First-principles data

Formula & Space group & Case & Functional & Remark & Result \\
\hline
AgAu$_{2}$CuSn$_{2}$ & Immm, #71 & - & r2SCAN & - & volume 19.2 Å³ per atom \\
MgHfIr2 & P4/mmm & Zn substituting for Mg, 1 in 8 & PBEsol & - & substitution energy 0.34 eV \\
(111) Hf$_{6}$NZr$_{2}$ surface & Fm$\bar{3}$m, #225 & 10.3 Å slab & r2SCAN & - & mean nearest-neighbour distance 2.398 Å; height difference between the highest and lowest nuclei in the film 7.639 Å; shortest interatomic distance 2.192 Å \\
HfSe$_{7}$Te$_{3}$Zr$_{4}$ & P3m1, #156 & Br$_{Se}$ center (site 7 of 7), 1/21 substitution & r2SCAN+D3(BJ) & - & lattice constant a 3.826 Å; cell length c 32.05 Å; mean dopant-site bond length (CN = 3) 2.870 Å; change in cell volume per atom 0.134 % \\
Br$_{2}$Te$_{10}$Ti$_{15}$ & Cm, #8 & near pair & PBEsol+DMFT & - & max. long-lived d moment (PM state) 0.388 μ_B; instantaneous d-shell moment (maximum over sites) 1.750 μ_B \\
Al$_{7}$GaSb$_{8}$ & P3m1, #156 & In$_{Al}$ center (site 3 of 7), 1/21 substitution & LDA & doubtful: it includes the strain energy of another functional's geometry & substitution energy 0.24 eV \\
Rh3In & I4/mmm & - & PBEsol & - & electronic DOS in a window of about ±0.2 eV centered on the Fermi energy 1.045 states/eV per atom; Fermi velocity averaged over the Fermi surface 1.921 10⁵ m/s \\
Cd$_{5}$Hg$_{2}$MgTe$_{8}$ & Pm, #6 & - & r2SCAN & - & hole effective mass (harmonic mean over directions) 0.150 m0; mixing energy relative to HgCd$_{3}$Te$_{4}$ and HgMg$_{3}$Te$_{4}$ in the R3m structure 0.647 meV atom⁻¹ \\
(010) CdSe$_{3}$Zn$_{2}$ surface & Cc, #9 & 12.3 Å slab & LDA & - & valence band maximum below the vacuum level 5.84 eV \\
Ba$_{3}$InO$_{9}$Sb$_{2}$ & P$\bar{3}$m1, #164 & - & r2SCAN+D3(BJ) & - & ΔE$_{f}$ -2.39 eV per atom \\
Ba$_{4}$BrC$_{4}$Cl & C2, #5 & - & vdW-DF-cx & - & mixing energy relative to Ba$_{2}$C$_{2}$Br and Ba$_{2}$C$_{2}$Cl in the C2/c structure 2.438 meV atom⁻¹ \\
InBiO4 & P2/c & neutral In-on-Bi antisite, 24-atom cell, from the pure elements & PBEsol+D3 & doubtful: it includes the strain energy of another functional's geometry & defect formation enthalpy ΔH$_{f}$ 1.12 eV \\